Calculated properties

crystal; symmetry; theory; magnetization M [μ_B/atom]
Sc3Zr4Tc16Zn; P3m1; PBEsol; 0.00